Simulation summary

Q: What does r2SCAN give for Fe2Co2Pd4AsP3 (space group Fmm2)?
A: The average distance between As and its 5 nearest neighbours is 2.303 Å.

Task: estimate the PBEsol result for Bi6Sb3AsSe4 (space group P1, No. 1).
Answer: average distance between As and its 5 nearest neighbours 2.956 Å

Task: estimate the PBEsol result for Bi6SbAs3Se4 (space group P1).
Answer: average distance between As and its 5 nearest neighbours 2.948 Å